When a Cr5Ga(20-21) slab (P-3m1, No. 164) is calculated with DFT (r2SCAN), the work function is 3.75 eV. We ran DFT (r2SCAN) on a half-Heusler MnCoSb(210) slab (F-43m, No. 216) and found that its work function is 4.42 eV. We ran DFT (r2SCAN) on a LaPd2Ga2(100) slab (P4/nmm, No. 129) and found that its work function is 3.91 eV. When the (0001) surface of NbFe6Ge6 (P6/mmm) is calculated with DFT (r2SCAN), the work function is 5.10 eV. We ran DFT (r2SCAN) on a MnCo8(211) slab (I4/mmm, No. 139) and found that its work function is 4.44 eV. When a Nd2Al3Si(110) slab (Pmm2, No. 25) is calculated with DFT (r2SCAN), the work function is 3.83 eV. When the (100) surface of Pd2Au3 (Cmcm) is calculated with DFT (r2SCAN), the work function is 5.38 eV. We ran DFT (r2SCAN) on a W2Al(100) slab (P42/mnm, No. 136) and found that its work function is 4.66 eV. We ran DFT (r2SCAN) on the (101) surface of Nb4FeP (P4/nbm) and found that its work function is 3.84 eV. When the (211) surface of Ti2Si (I4/mcm) is calculated with DFT (r2SCAN), the work function is 4.21 eV. When a Mn2NiPtSb2(11-20) slab (R3m, No. 160) is calculated with DFT (r2SCAN), the work function is 4.55 eV. When a MnNiRhSn(110) slab (F-43m, No. 216) is calculated with DFT (r2SCAN), the work function is 4.49 eV.